DFT results

Within r²SCAN-L, orthorhombic HgPbSSe<sub>4</sub>Sn<sub>4</sub>Te (Cmmm) (remark: doubtful: it includes the strain energy of another functional's geometry) is found to have an energy of mixing from Pb2Sn4TeSSe4 and Hg2Sn4TeSSe4 in the Cmmm structure of 0.427 meV/atom.